Calculated properties

the gas-phase dissociative electron attachment e⁻ + Ga(CH2SiMe3)Cl2 → Ga(CH2SiMe3)Cl⁻ + Cl by r²SCAN-D4//ωB97X-D3(BJ) (remark: not checked against measurements) -> thermochemical onset at 0 K 2.41 eV
Σ11 (113)[1$\bar{1}$0] symmetric tilt grain boundary of CaF2-structured CoSi$_{2}$ with substitutional Ru on Si sites, with 2.13 solute atoms per square nanometre by r²SCAN -> smallest distance between an ruthenium atom and any silicon atom 2.40 Å, smallest distance between an ruthenium atom and any cobalt atom 2.69 Å, q$_{Bader}$(Ru solute) -0.81 e, dilation normal to the GB plane relative to the clean GB -0.08 Å
hafnium zirconate (P$\bar{1}$, triclinic), Al$_\text{Zr}$ center, ordered compound, μ$_{i}$ set to the pure elements by rev-vdW-DF2 with HSE06 band edges (remark: not checked against measurements) -> energy of defect formation with the Fermi level at the gap centre 3.25 eV, q minimizing the formation energy E$_{f}$(q) at E$_{F}$ = E$_{g}$/2 above the VBM -1 e
diamond cubic elemental silicon, C$_\text{Si}$-H$_\text{i}$ complex, charge 0, C3v symmetry, local vibrational mode: the highest of 4, mainly a stretch of C-H by r²SCAN (remark: the harmonic and anharmonic values are both rough; the neighbours' giving way would lower it by roughly 2%) -> anharmonic fundamental wavenumber without mode coupling 2171 cm-1, anharmonic wavenumber of the first overtone 3787 cm-1, anharmonic fundamental ν$_{01}$ after H → D isotopic substitution 1679 cm-1, frequency ratio r = ω_H/ω$_{D}$ including anharmonicity 1.293, relative anharmonic shift from the harmonic wavenumber -14.6 %
wurtzite AlN (P63mc), Zn on Al's site by r²SCAN with HSE06 band edges (remark: a further charge may be stable; this method missed its lab check) -> q$_{max}$ (stable charge states) 0.00 e, lower limit of the stable charge states -1 e
clean Mo(110), MoOCl4 adsorbed on a full inhibitor layer of acetylacetone (enol) (bound by Hacac → C5H7O2* + ½ H2; 3.3 per nm²), less one molecule per cell,, lateral cell area: 1.54 nm² by r²SCAN+rVV10 (remark: not checked against measurements) -> adsorption energy for molecular (undissociated) adsorption, negative if favourable -4.38 eV
H$_{3}$PO$_{4}$-promoted aqueous-phase hydrolysis of the Si-N linkage in the Si(CH$_{3}$)(NH$_{2}$)$_{2}$-NHSiH$_{3}$ cluster representing SiCN, explicit solvation by 3 further H2O, 1 mol dm⁻³ etchant, by an associative mechanism by ωB97M-V/C-PCM//B3LYP-D4 (remark: this method missed its lab check; the change with temperature is unreliable; probably overstates the barrier, as another protonated group would leave first; ωB97M-V's Si-N barriers are far below those from measured etch rates) -> log₁₀(k$_{TST}$/s⁻¹) per bond (80 °C, [etchant] = 1 M) 5.6, log₁₀(k$_{TST}$/s⁻¹) per bond (160 °C, [etchant] = 1 M) 5.0
non-crystalline In-Zn oxide of metal composition In:Zn = 1:3, Zn atom (bonded to 4 O; 3.97 Å from the defect) at interstitial H (charge +1; as a hydroxyl; nearest metals Zn at 2.2 Å, Zn at 2.3 Å, In at 2.7 Å, In at 2.8 Å and Zn at 2.9 Å) by r²SCAN (remark: not checked against measurements; a learned potential made the glass; without the cell's charged background, about 0.2 eV higher per unit of positive charge; with the core hole its sign may differ) -> Zn 1s BE shift (initial state only) vs. mean Zn BE of the defect-free film 0.08 eV, defect-induced initial-state shift in the Zn 1s binding energy of the same atom 0.12 eV
gas-phase dissociative ionization e⁻ + Hf(OMe)3(SMe) → Hf(OMe)3⁺ + SMe + 2 e⁻ by ωB97M-V//ωB97X-D3(BJ) (remark: not checked against measurements) -> thermochemical onset at 0 K 9.83 eV
InGaZnO4 (P2/m), Si on Ga's site, Ga and Zn ordered in rows, charge +1, Cs symmetry, local vibrational mode: the 4th highest of 4 by r²SCAN -> mode kinetic energy fraction on O at 1.66 Å from the defect Si atom (higher value of 2 such neighbors) 0.28, mode kinetic energy fraction on O at 1.66 Å from the defect Si atom (lower value of 2 such neighbors) 0.27, KE(defect Si)/KE(mode) 0.22, fraction of the mode's kinetic energy on one O atom 1.64 Å from the defect Si atom 0.09, fraction of the mode's kinetic energy on one O atom 1.68 Å from the defect Si atom 0.07
Co solutes at the symmetric Σ11 (113)[1$\bar{1}$0] tilt boundary in fcc Rh, with 1.19 solute atoms per square nanometre by r²SCAN (remark: this method missed its lab check) -> most negative segregation energy among the sites, from the most stable site in bulk Rh (negative = attractive) -0.09 eV
gas-phase dissociative ionization e⁻ + Al(OiPr)2 → Al(OiPr) + OiPr⁺ (rearranged) + 2 e⁻ by B2GP-PLYP-D3(BJ)//ωB97X-D3(BJ) (remark: not checked against measurements) -> thermochemical onset at 0 K 8.45 eV
zirconium monosilicide (Cmcm, orthorhombic), Zr$_\text{i}$ center, lowest-energy non-dumbbell interstitial found, in an open site by RPBE + dilute-defect thermodynamics (remark: not checked against measurements) -> E$_{f}$^eff (300 °C, stoichiometric) 8.72 eV, Arrhenius formation energy at 300 °C in Si-rich material (0.2 at.% excess Si) 10.16 eV, Arrhenius formation energy at 300 °C in Zr-rich material (0.2 at.% excess Zr) 6.62 eV
TiN/o-ZrO$_{2}$/TiN stack in short circuit ((001)-oriented Pca2_1 film, Ti-terminated (111) electrodes), single-domain slab with 8 cation planes, rock-salt-structured TiN strained to match it, abrupt contacts, P = 0 for cubic fluorite by LDA on r²SCAN+rVV10 geometries (remark: the same calculation in r2SCAN+rVV10 missed its lab check; a band edge is near the Fermi level in r2SCAN+rVV10, so carriers may spill into the film; includes any change in the interface's bonding) -> n-type SBH difference between polarization states (away from minus toward the electrode) 0.47 eV
Pd$_{2}$PbBi (Cm, monoclinic), DFT-r2SCAN optimised structure, c$_{0}$ < a$_{0}$ < b$_{0}$ by r²SCAN + Boltzmann transport with a constant relaxation time (remark: this method missed its lab check on Hall coefficients for a constant mean free path; the mean Hall coefficient's sign depends on the scattering that is assumed) -> direction-averaged initial slope dρ_H/dB of the ordinary Hall resistivity at 295 K (negative if electron-like) -0.468 ×10⁻¹⁰ m³/C
aqueous cleavage of the Si-N bond of Si(OPO(OH)2)(OH)2-NHSiH3 (a cluster model of nitride in phosphoric acid) by H3PO4, explicit solvation by 3 further H2O, 1 mol dm⁻³ etchant, by an associative mechanism by r²SCAN-D4/SMD//B3LYP-D4 (remark: this method missed its lab check; the change with temperature is unreliable; ωB97M-V's Si-N barriers are far below those from measured etch rates) -> log₁₀(k$_{TST}$/s⁻¹) per bond (80 °C, [etchant] = 1 M) 9.0, log₁₀(k$_{TST}$/s⁻¹) per bond (160 °C, [etchant] = 1 M) 9.7
baddeleyite-type hafnium(IV) oxide, Hf$_\text{i}$ center, charge -1, spin 1/2, about C1 symmetry, nucleus: Hf with 7 O at 2.03 to 2.27 Å, 5.09 Å from the atom with the most spin by r²SCAN on HSE06 geometries (remark: hardly checked against measurements for such a metal; the orbital term is left out, and may be large; the isotropic part lacks core polarization) -> ¹⁷⁷Hf Fermi contact hyperfine interaction 9.64 MHz, dipolar ¹⁷⁷Hf hyperfine coupling constant T (A∥ = a$_{iso}$ + 2T) -0.32 MHz
substitutional chlorine impurity (Cl_O) in amorphous In-Ga-Zn-O of composition In:Ga:Zn = 1:2:1, Fermi level at E$_{c}$, μ referenced to ½E[Cl$_{2}$] and ½E[O$_{2}$] by HSE (remark: a learned potential made the glass; not checked against measurements; some of its traps are shallow in r2SCAN, and may ionise in a larger cell) -> standard deviation of the site-dependent formation energy for the charge state q = -1 0.59 eV
gaseous Ru(iPrCp)⁻, triplet, anion of: (isopropylcyclopentadienyl)ruthenium by ωB97X-D3(BJ) (remark: a ground state's spin is unsure) -> Hirshfeld atomic charge of Ru -0.35 e, Hirshfeld charge on the isopropylcyclopentadienyl ligand -0.65 e, Hirshfeld atomic spin population of ruthenium 1.75, Hirshfeld spin population on the isopropylcyclopentadienyl ligand 0.25
V_O in TiN(001)/m-HfO$_{2}$(010)/TiN(001) with 7.5×10¹⁴ cm⁻² extra O, site in the monoclinic-phase HfO$_{2}$ film with 4 Hf bonds, 7.0 Å from the electrode's outermost plane at interface 2, 9.4×10¹³ cm⁻² by LAK (remark: one site in one model; only metastable here) -> charge state at the electrode Fermi level 0.00 e, defect-to-electrode electron transfer (Bader charge analysis) 0.02
Zr$_{3}$Al (Pm$\bar{3}$m, cubic), at stoichiometry by PBEsol + transition-state theory with r²SCAN vibrations (remark: the same calculation in r2SCAN missed its lab check on diffusion in compounds; leaves out a mechanism that could be faster; a lower path may exist) -> E$_{a}$(D$_{f}$.u., 300 °C) for net transport of whole formula units, non-tracer 3.97 eV, common logarithm of the net-transport formula-unit diffusivity (not a tracer diffusivity) in cm²/s at 100 °C -52.1, common logarithm of the net-transport formula-unit diffusivity (not a tracer diffusivity) in cm²/s at 300 °C -33.4, common logarithm of the net-transport formula-unit diffusivity (not a tracer diffusivity) in cm²/s at 400 °C -28.2
HF-treated bixbyite Y$_{2}$O$_{3}$(111) (bare before treatment, 0.5 HF/nm² adsorbed), lateral cell area of 1.94 nm² by HSE06//r²SCAN+rVV10 -> ΔE$_{vac}$ vs. the unmodified surface (referenced to the potential deep in the slab) -0.15 eV
the gas-phase dissociative electron attachment e⁻ + MoH2Cl → MoHCl⁻ + H by PBE0-D3(BJ)//ωB97X-D3(BJ) (remark: not checked against measurements) -> thermochemical onset at 0 K 0.59 eV
Mo-doped polar orthorhombic (Pca2_1) HfO$_{2}$ with Mo on 6.25% of the cation sites and compensating vacancies on 3.12% of the cation sites, stress-free, one SQS (Hf$_{29}$Mo$_{2}$O$_{64}$), homogeneous switching, polar layers become spacers and spacers become polar by r²SCAN (remark: not checked against measurements; another path to the same state is lower) -> ferroelectric switching energy barrier 50.6 meV per formula unit